DFT results

When Mo_2 adsorbed on Si(100)-(2×1) with every dimer terminated as NH2–Si–Si–H and all NH2 ends on the same side of the row (lowest form found, including any reaction with the surface) is calculated with rev-vdW-DF2 (remark: the same calculation in r2SCAN+rVV10 missed its lab check; may include a change of the surface itself; an atom lies within the surface; the lowest form lies wholly beneath the top layer; it reacts with the surface, and a lower structure may well be missing), the energy released per atom when isolated adatoms aggregate into the cluster (positive if exothermic) is 0.65 eV.